formula, case, method, remark, result
hydrogen interstitial defect in amorphous In-Ga-Zn oxide of metal composition In:Ga:Zn = 1:1:2, "sample #3 (162 atoms), Fermi level at the CBM, relative to ½H₂", HISS, a learned potential made the glass; not checked against measurements, formation energy at the most stable site (charge +1) -0.62 eV
hydrogen interstitial defect in amorphous In-Sn-Zn oxide of metal composition In:Sn:Zn = 1:1:1, "sample #4 (150 atoms), Fermi level at the CBM, relative to ½H₂", HSE06, a learned potential made the glass; not checked against measurements, "formation energy at the most stable site (charge +1) -1.47 eV; formation energy at the most stable site (charge -1, counting only the hydride at -1) 1.14 eV; formation energy at the most stable site (charge -1, as a hydroxyl beside two trapped electrons) 0.15 eV"